First-principles data

ωB97X-D3(BJ) gives gaseous GeMe3(NCO)⁺ (doublet, cation of: (isocyanato)trimethylgermane) a largest C-Ge-N angle of 115 degrees.